Simulation summary

crystal  system  functional  remark  core-level O 1s binding energy (from the vacuum level of the adsorbate-free surface, calibrated to one measured line) [eV]  core-level O 1s binding-energy shift (relative to the substrate's own line) [eV]
α-cristobalite SiO2(101) with 4.9 single silanols per nm²  surface O atom (bonded to Si, and to Hf of the adsorbate; 0.4 Å below the adsorbate-free surface's top heavy atom) beside the adsorbed product of the step Hf-O-H* + ZnEt2 → Hf-O-ZnEt* + C2H6 (earlier: HfCl4 binds at O-H and loses Cl as HCl, then H2O replaces the grafted group's Cl with OH, releasing HCl (three times)), coverage 0.61 per nm²  HSE06 ΔSCF on r2SCAN+rVV10 geometries  its lab check passed, but had no case like this; the product may have lower forms  537.19  -0.76